Simulation summary

DFT (r2SCAN) predicts that reidite (ZrSiO4) (I41/a) (+0.8% biaxial strain in the (001) plane) has a calculated smallest direct gap of 4.748 eV.
DFT (PBEsol) gives Ag1 Sn4 (Ccce, no. 68) a volume of 25.0 Å³/atom.
DFT (PBEsol) gives Fe2 Ni1 Pb1 (F-43m, no. 216) (remark: without LO-TO splitting) a highest zone-center phonon of 219 cm-1.
DFT-LDA predicts that Hg3Ag (Cmmm) has a density of states within about 0.2 eV of the Fermi level of 0.269 states/eV per atom and a mean Fermi velocity of 11.45 10⁵ m/s.
hybrid DFT (HSE06) predicts that Br6 Rb2 Zr1 (Fm-3m, no. 225) has a calculated smallest direct gap of 3.964 eV.
AM05 gives ordered Cd0.25Hg0.25Zn0.5Se (P3m1, no. 156) (at 4 GPa) a volume of 24.1 Å³/atom.
hybrid DFT (HSE06) predicts that Ga4 La2 Lu1 Zr3 (C222, no. 21) has a calculated band gap of 0.00 eV.
hybrid DFT (HSE06) gives Fe2 Mn1 N1 Zn1 (P4/mmm, no. 123) a volume of 11.9 Å³/atom.